compound, symmetry, functional, result
Ca2Au3In5, Cmc2_1, DFT (r2SCAN), resistivity times mean free path along worst axis 43.7 ×10⁻¹⁶ Ω m²
CuAl, Pnma, DFT (r2SCAN), resistivity times mean free path along worst axis 13.4 ×10⁻¹⁶ Ω m²
Y4MgAg2Zn, R-3m, DFT (r2SCAN), states at the Fermi level per eV per atom of its element (Y 4d) 1.13; states at the Fermi level per eV per atom of its element (Ag 4d) 0.080; states at the Fermi level per eV per atom of its element (Zn 3d) 0.012
CoAl3, C2/m, DFT (r2SCAN), theoretical band gap 0.00 eV
K5(PO4)F2, Amm2, DFT (r2SCAN), volume 17.8 Å³/atom
wurtzite-stannite Cu2CdSiSe4, -, DFT (r2SCAN), "electrons per atom (filled shells, Cu 3d) 9.8; band centre from the valence band top (filled shells, Cu 3d) -1.76 eV; electrons per atom (filled shells, Cd 4d) 10; band centre from the valence band top (filled shells, Cd 4d) -9.07 eV; electrons per atom (filled shells, Si 3p) 2.3; electrons per atom (filled shells, Se 4p) 4.8"
Tl2MnUTe4, P2/m, r2SCAN+rVV10, volume 32.5 Å³/atom
YCu4P3, P4/nmm, DFT (r2SCAN), states at the Fermi level per eV per atom of its element (Y 4d) 0.22; states at the Fermi level per eV per atom of its element (Cu 3d) 0.059; states at the Fermi level per eV per atom of its element (P 3p) 0.15